1. GaInB3As5 [Cm]: r²SCAN mass per unit volume 5.515 g/cc, mean nearest-neighbour distance 2.188 Å, unit-cell edge length a 19.08 Å, b-axis lattice constant 3.639 Å, lattice parameter c 5.344 Å, lattice parameter β (conventional cell) 106.2 degrees